Q: What does r2SCAN give for Ga6PAs2Sb3 (Cm)?
A: The theoretical band-gap energy is 0.28 eV.

Q: What does PBEsol give for the (100) tetragonal NaAgIn₂Te₄ surface (I4̄2m, no. 121) (9.6 Å film)?
A: The theoretical band-gap energy is 0.53 eV.

Task: estimate the r2SCAN result for the (110) tetragonal HfTiNbSn surface (P4mm, no. 99) (9.9 Å film).
Answer: theoretical band-gap energy 0.00 eV

Q: What does OFR2 give for Ru3Ir (P-6m2)?
A: The theoretical band-gap energy is 0.00 eV.

Q: What does HSEsol give for a (001) thin film of Pd₂AuCu₂ (about 9 Å thick ({110} on the underlying tetragonal axes))?
A: The theoretical band-gap energy is 0.00 eV.

Q: What does WC give for ScZrZn2 (Fm-3m)?
A: The theoretical band-gap energy is 0.00 eV.

Q: What does M06-2X give for Cs2CaCl4 (I4/mmm)?
A: The theoretical band-gap energy is 8.23 eV.

Task: estimate the r2SCAN result for the (010) orthorhombic ScHfGe₄ surface (Amm2, no. 38) (3.8 Å film).
Answer: theoretical band-gap energy 0.00 eV

Task: estimate the HISS result for the (010) surface of Pb6S2SeTe3 (C2/m) (19.7 Å film).
Answer: theoretical band-gap energy 1.00 eV

Task: estimate the HSE06 result for NdRh2Ge2 (I4/mmm).
Answer: theoretical band-gap energy 0.00 eV

Task: estimate the HSE06 result for the (100) tetragonal CaPtZnAl₂ surface (I4mm, no. 107) (12.4 Å film).
Answer: theoretical band-gap energy 0.00 eV

Task: estimate the MS-B86bl result for the (110) cubic MgPtPdGe surface (F4̄3m, no. 216) (8.8 Å film).
Answer: theoretical band-gap energy 0.00 eV

Task: estimate the HSE06 result for monoclinic Pt₃Si (C2/m, no. 12).
Answer: theoretical band-gap energy 0.00 eV

Q: What does HSE06+D3 give for an ultrathin sheet of monoclinic Mo₂SSeTe₂ (Cm, no. 8) (4 layers)?
A: The theoretical band-gap energy is 1.20 eV.

Q: What does r2SCAN0 give for γ-H4NBr (P4/nmm)?
A: The theoretical band-gap energy is 6.70 eV.

Task: estimate the r2SCAN-L result for the (100) tetragonal BaAg₂GaGe surface (P4/nmm, no. 129) (9.1 Å film).
Answer: theoretical band-gap energy 0.00 eV